We ran r2SCAN meta-GGA on orthorhombic In3As2P (Cmc2_1) and found that its avg. distance from As to its 4 NNs is 2.642 Å.
When the (010) facet of orthorhombic Mn2TaB4 (Immm) (7.8-Å-thick slab) is calculated with vdW-DF2, the E_vac − E_F is 5.22 eV.